Computed values

compound & symmetry & theory & transverse speed of sound in a polycrystal [km/s] & elastic Debye temperature [K] \\
\hline
Ba$_2$BiO$_5$Sb & P2$_1$ & HSE06 & 1.802 & 226.2 \\
AsGa$_5$N$_4$ & Imm2 & PBEsol & 3.592 & 504.8 \\
AlBa$_6$GaO$_{10}$ & I$\bar{4}$2m & MACE-MPA-0 (machine-learned potential) & 1.855 & 237.8 \\
Al$_2$Ca$_2$Ga$_4$MgZn & C222 & PET-MAD-S 1.6 (machine-learned potential) & 2.973 & 361.3 \\